First-principles data

Rb2TiP2O8 [No. 147] by r²SCAN -> single-crystal elastic constant C15 1.2 GPa
Tb2SmCs3Te6 [No. 12] by r²SCAN+rVV10 -> shortest Tb–Te distance 3.11 angstrom, shortest Sm–Te distance 3.15 angstrom, shortest Cs–Te distance 3.76 angstrom
Ti2IBr3 [No. 31] by r²SCAN+U+rVV10 shifted to the HSE06 gap -> calculated energy difference ΔE (absorption onset minus band gap) 0.13 eV, threshold energy for direct absorption of 10 per micrometer 3.69 eV, direct contribution to the absorption coefficient at 589 nm 0.00 per μm, ideal solar cell efficiency for a 0.5 μm thick absorber with direct absorption only 7.5 %
Bi2SnAu4Sb [No. 139] by r²SCAN+rVV10 -> unscreened Drude plasma frequency ħω_p 8.28 eV, smallest principal Drude plasma energy ħω_p 7.35 eV, lowest bulk plasmon energy 9.73 eV, −ε1/ε2 at 633 nm 1.2, solar absorptance of an opaque sample 15 %, luminous transmittance of a 10 nm thick film 14 %
NbCs2Br4F2 [No. 12] by r²SCAN+rVV10 -> Néel temperature 6.9 K, TMF 12 K, asymptotic Curie temperature -12 K, magnon energy bandwidth 6.2 meV, largest spin-wave velocity 5.1 km/s, minimum spin-wave velocity 0.76 km/s
In2S3 [R-3] by r²SCAN -> energy above hull (E_hull) 43 meV/atom, crystal binding energy relative to isolated atoms 3.46 eV per atom, density 4.68 g/cm³ [experimental value: In2S3 (I41/amd): cohesive energy = 3.45 eV per atom (heats of formation), density = 4.63 g/cm³]
K3Y3TiS8 [R-3m] by r²SCAN+rVV10 -> shortest Ti–S distance 2.50 angstrom, shortest Y–S distance 2.71 angstrom, shortest K–S distance 3.13 angstrom
EuHP4O12 [No. 2] by r²SCAN -> saturation magnetisation μ_0M_s 0.30 T
GaSb4F13 [No. 82] by r²SCAN -> mean atoms-in-molecules (AIM) charge on Ga 0.95 e, mean atoms-in-molecules (AIM) charge on Sb 2.25 e, mean atoms-in-molecules (AIM) charge on F -0.76 e
Y6Rh5Ga [Immm] by r²SCAN -> resistivity × MFP, worst axis 18.6 ×10⁻¹⁶ Ω m²
Fe3MnP2 [No. 6] by r²SCAN -> Mn-3d N(EF) per eV per Mn atom 0.41, Fe-3d N(EF) per eV per Fe atom 0.59, P-3p N(EF) per eV per P atom 0.20
Li3NpV2S6 [C2/m] by r²SCAN -> energy offset ΔE to the next same-spin valence band 0.01 eV
IrTa8 [No. 139] by r²SCAN -> density of states at the Fermi level 0.86 per eV per atom
WAcYO6 [No. 149] by HSE06 -> calculated E_gap 4.69 eV
MnCu2Cs2Cl6 [No. 12] by r²SCAN+U+rVV10 -> avg. spin mag. moment per Mn (own + induced) 5 Bohr magnetons
Ga4Au8La [No. 139] by r²SCAN -> optical dielectric constant (real part, 633 nm) -18, Im(ε) at 633 nm 18